Simulation summary

Calculations on orthorhombic BaAu2SnS4 (space group I222, no. 23) with AMSET without the carriers' screening of phonons (r²SCAN's bands fitted to HSE06's, with spin-orbit coupling) yield a p-type carrier mobility at 600 K computed with AMSET of 9 cm²/Vs, an AMSET-calculated p-type power factor maximized over carrier concentration at 600 K of 2.9 μW/(cm K²), a Seebeck coefficient calculated with AMSET at 600 K and a hole concentration of 10¹⁹ cm⁻³ of 327 μV/K, a p-type zT_max at 600 K for an assumed κ_lat of 0.15, a μ_h (AMSET, 600 K, second-best axis) of 9 cm²/Vs and an intrinsic hole–polar-phonon scattering rate at 600 K of 299.2 per ps.

Calculations on InGa3N4 (space group Cm) with AMSET without the carriers' screening of phonons (r²SCAN's bands fitted to HSE06's, with spin-orbit coupling) yield a p-type carrier mobility at 600 K computed with AMSET of 11 cm²/Vs, an AMSET-calculated p-type power factor maximized over carrier concentration at 600 K of 11.6 μW/(cm K²), a Seebeck coefficient calculated with AMSET at 600 K and a hole concentration of 10¹⁹ cm⁻³ of 428 μV/K, a p-type zT_max at 600 K for an assumed κ_lat of 0.41, a μ_h (AMSET, 600 K, second-best axis) of 8 cm²/Vs and an intrinsic hole–polar-phonon scattering rate at 600 K of 101.5 per ps.

Calculations on orthorhombic LaAsSe (space group Pnma, no. 62) (temperature: 600, bands: hse06, carriers: holes, doping: 19) with AMSET without the carriers' screening of phonons (r²SCAN's bands fitted to HSE06's, with spin-orbit coupling) yield a p-type carrier mobility at 600 K computed with AMSET of 2 cm²/Vs, a μ_h (AMSET, 600 K, second-best axis) of 2 cm²/Vs, a POP share of the total hole scattering rate at 600 K (pure crystal) of 83 %, an intrinsic hole–polar-phonon scattering rate at 600 K of 289.0 per ps, a μ_p from AMSET at 600 K and 10¹⁹ holes/cm³ of 2 cm²/Vs and a p-type conductivity at p = 10¹⁹ cm⁻³ and 600 K (AMSET) of 3 S/cm.

With AMSET without the carriers' screening of phonons (r²SCAN's bands fitted to HSE06's, with spin-orbit coupling), we obtain for orthorhombic Au2InGaTe4 (space group Pccm, no. 49) a p-type carrier mobility at 600 K computed with AMSET of 10 cm²/Vs, an AMSET-calculated p-type power factor maximized over carrier concentration at 600 K of 18.6 μW/(cm K²), a Seebeck coefficient calculated with AMSET at 600 K and a hole concentration of 10¹⁹ cm⁻³ of 515 μV/K, a p-type zT_max at 600 K for an assumed κ_lat of 0.77, a μ_h (AMSET, 600 K, second-best axis) of 8 cm²/Vs and an intrinsic hole–polar-phonon scattering rate at 600 K of 97.7 per ps.

Calculations on HgAsP (space group Pna21) (temperature: 600, bands: hse06, carriers: holes, doping: 19) with AMSET without the carriers' screening of phonons (r²SCAN's bands fitted to HSE06's, with spin-orbit coupling) yield a p-type carrier mobility at 600 K computed with AMSET of 44 cm²/Vs, a μ_h (AMSET, 600 K, second-best axis) of 36 cm²/Vs, a POP share of the total hole scattering rate at 600 K (pure crystal) of 90 %, an intrinsic hole–polar-phonon scattering rate at 600 K of 80.1 per ps, a μ_p from AMSET at 600 K and 10¹⁹ holes/cm³ of 39 cm²/Vs and a p-type conductivity at p = 10¹⁹ cm⁻³ and 600 K (AMSET) of 63 S/cm.

With AMSET without the carriers' screening of phonons (r²SCAN's bands fitted to HSE06's, with spin-orbit coupling), we obtain for orthorhombic Ag2GeTe2Se (space group Cmc2_1, no. 36) (temperature: 600, bands: hse06, carriers: holes, doping: 19) a p-type carrier mobility at 600 K computed with AMSET of 17 cm²/Vs, a μ_h (AMSET, 600 K, second-best axis) of 17 cm²/Vs, a POP share of the total hole scattering rate at 600 K (pure crystal) of 74 %, an intrinsic hole–polar-phonon scattering rate at 600 K of 68.2 per ps, a μ_p from AMSET at 600 K and 10¹⁹ holes/cm³ of 15 cm²/Vs and a p-type conductivity at p = 10¹⁹ cm⁻³ and 600 K (AMSET) of 23 S/cm.

Calculations on rhombohedral SiAsTe3 (space group R-3, no. 148) (temperature: 600, bands: hse06, carriers: holes, doping: 19) with AMSET without the carriers' screening of phonons (r²SCAN's bands fitted to HSE06's, with spin-orbit coupling) yield a p-type carrier mobility at 600 K computed with AMSET of 14 cm²/Vs, a μ_h (AMSET, 600 K, second-best axis) of 14 cm²/Vs, a POP share of the total hole scattering rate at 600 K (pure crystal) of 95 %, an intrinsic hole–polar-phonon scattering rate at 600 K of 147.9 per ps, a μ_p from AMSET at 600 K and 10¹⁹ holes/cm³ of 13 cm²/Vs and a p-type conductivity at p = 10¹⁹ cm⁻³ and 600 K (AMSET) of 22 S/cm.

With AMSET without the carriers' screening of phonons (r²SCAN's bands fitted to HSE06's, with spin-orbit coupling), we obtain for BaAgCuSiTe4 (space group I-4) (temperature: 600, bands: hse06, carriers: holes, doping: 19) a p-type carrier mobility at 600 K computed with AMSET of 16 cm²/Vs, a μ_h (AMSET, 600 K, second-best axis) of 18 cm²/Vs, a POP share of the total hole scattering rate at 600 K (pure crystal) of 95 %, an intrinsic hole–polar-phonon scattering rate at 600 K of 140.0 per ps, a μ_p from AMSET at 600 K and 10¹⁹ holes/cm³ of 15 cm²/Vs and a p-type conductivity at p = 10¹⁹ cm⁻³ and 600 K (AMSET) of 24 S/cm.

With AMSET, without screening, in r²SCAN with spin-orbit coupling, we obtain for cubic Ca6Sn2NF (space group Fm-3m, no. 225) (temperature: 600, carriers: holes, doping: 19) a p-type carrier mobility at 600 K computed with AMSET of 137 cm²/Vs, a Seebeck coefficient calculated with AMSET at 600 K and a hole concentration of 10¹⁹ cm⁻³ of 233 μV/K and an AMSET-calculated p-type power factor maximized over carrier concentration at 600 K of 14.3 μW/(cm K²).

With AMSET without the carriers' screening of phonons (r²SCAN's bands fitted to HSE06's, with spin-orbit coupling), we obtain for cubic Sc4C3 (space group I-43d, no. 220) a p-type carrier mobility at 600 K computed with AMSET of 146 cm²/Vs, an AMSET-calculated p-type power factor maximized over carrier concentration at 600 K of 26.3 μW/(cm K²), a Seebeck coefficient calculated with AMSET at 600 K and a hole concentration of 10¹⁹ cm⁻³ of 279 μV/K, a p-type zT_max at 600 K for an assumed κ_lat of 0.84, a μ_h (AMSET, 600 K, second-best axis) of 146 cm²/Vs and an intrinsic hole–polar-phonon scattering rate at 600 K of 48.3 per ps.

With AMSET without the carriers' screening of phonons (r²SCAN's bands fitted to HSE06's, with spin-orbit coupling), we obtain for cubic LiZrPdIn (space group F-43m, no. 216) (temperature: 600, bands: hse06, carriers: holes, doping: 19) a p-type carrier mobility at 600 K computed with AMSET of 46 cm²/Vs, a μ_h (AMSET, 600 K, second-best axis) of 46 cm²/Vs, a POP share of the total hole scattering rate at 600 K (pure crystal) of 93 %, an intrinsic hole–polar-phonon scattering rate at 600 K of 48.8 per ps, a μ_p from AMSET at 600 K and 10¹⁹ holes/cm³ of 40 cm²/Vs and a p-type conductivity at p = 10¹⁹ cm⁻³ and 600 K (AMSET) of 64 S/cm.

With AMSET without the carriers' screening of phonons (r²SCAN's bands fitted to HSE06's, without spin-orbit coupling), we obtain for orthorhombic CdZnSbAs (space group P2_12_12_1, no. 19) (temperature: 600, bands: hse06, carriers: holes, doping: 19) a p-type carrier mobility at 600 K computed with AMSET of 136 cm²/Vs, a μ_h (AMSET, 600 K, second-best axis) of 155 cm²/Vs, a POP share of the total hole scattering rate at 600 K (pure crystal) of 98 %, an intrinsic hole–polar-phonon scattering rate at 600 K of 43.9 per ps, a μ_p from AMSET at 600 K and 10¹⁹ holes/cm³ of 117 cm²/Vs and a p-type conductivity at p = 10¹⁹ cm⁻³ and 600 K (AMSET) of 188 S/cm.

Calculations on Sn5SeS4 (space group Cmc21) (temperature: 600, bands: hse06, carriers: holes, doping: 19) with AMSET without the carriers' screening of phonons (r²SCAN's bands fitted to HSE06's, with spin-orbit coupling) yield a p-type carrier mobility at 600 K computed with AMSET of 24 cm²/Vs, a μ_h (AMSET, 600 K, second-best axis) of 14 cm²/Vs, a POP share of the total hole scattering rate at 600 K (pure crystal) of 86 %, an intrinsic hole–polar-phonon scattering rate at 600 K of 131.1 per ps, a μ_p from AMSET at 600 K and 10¹⁹ holes/cm³ of 22 cm²/Vs and a p-type conductivity at p = 10¹⁹ cm⁻³ and 600 K (AMSET) of 35 S/cm.

Calculations on tetragonal CsN3 (space group I4/mcm, no. 140) (temperature: 600, bands: hse06, carriers: holes, doping: 19) with AMSET without the carriers' screening of phonons (r²SCAN's bands fitted to HSE06's, with spin-orbit coupling) yield a p-type carrier mobility at 600 K computed with AMSET of 0.0 cm²/Vs, a μ_h (AMSET, 600 K, second-best axis) of 0.0 cm²/Vs, a POP share of the total hole scattering rate at 600 K (pure crystal) of 98 %, an intrinsic hole–polar-phonon scattering rate at 600 K of 2853.4 per ps, a μ_p from AMSET at 600 K and 10¹⁹ holes/cm³ of 0.0 cm²/Vs and a p-type conductivity at p = 10¹⁹ cm⁻³ and 600 K (AMSET) of 0.00 S/cm.

Calculations on YBiTe3 (space group R-3m) (temperature: 600, bands: hse06, carriers: holes, doping: 19) with AMSET without the carriers' screening of phonons (r²SCAN's bands fitted to HSE06's, with spin-orbit coupling) yield a p-type carrier mobility at 600 K computed with AMSET of 3 cm²/Vs, a μ_h (AMSET, 600 K, second-best axis) of 4 cm²/Vs, a POP share of the total hole scattering rate at 600 K (pure crystal) of 95 %, an intrinsic hole–polar-phonon scattering rate at 600 K of 275.3 per ps, a μ_p from AMSET at 600 K and 10¹⁹ holes/cm³ of 3 cm²/Vs and a p-type conductivity at p = 10¹⁹ cm⁻³ and 600 K (AMSET) of 8 S/cm.

With AMSET without the carriers' screening of phonons (r²SCAN's bands fitted to HSE06's, with spin-orbit coupling), we obtain for Ca2Ni3O8 (space group C2/m) (temperature: 600, bands: hse06, carriers: holes, doping: 19) a p-type carrier mobility at 600 K computed with AMSET of 2 cm²/Vs, a μ_h (AMSET, 600 K, second-best axis) of 3 cm²/Vs, a POP share of the total hole scattering rate at 600 K (pure crystal) of 97 %, an intrinsic hole–polar-phonon scattering rate at 600 K of 221.1 per ps, a μ_p from AMSET at 600 K and 10¹⁹ holes/cm³ of 2 cm²/Vs and a p-type conductivity at p = 10¹⁹ cm⁻³ and 600 K (AMSET) of 2 S/cm.